compound  symmetry  system  method  γ<sub>surf</sub> [J/m^2]
α-AlNaO<sub>2</sub>  R-3m, #166  (11-20) slab, 4.3 Å film  r²SCAN  1.81